Computed values

Compound; Space group; Case; Method; Remark; Formation energy with Fermi level in mid gap [eV]; Most stable charge with Fermi level in mid gap [e]; Formation energy with Fermi level at valence band top (charge +1) [eV]; Formation energy with Fermi level at valence band top (charge 0) [eV]; Formation energy with Fermi level at valence band top (charge -1) [eV]
ordered Ga0.75Al0.25P; No. 215; point defect W_Al, chemically ordered alloy, elemental reservoirs (Δμ_i = 0 for all species); HSE06; "a hybrid suits this metal reservoir poorly; not checked against measurements"; 3.69; 1; 2.55; 3.73; 5.41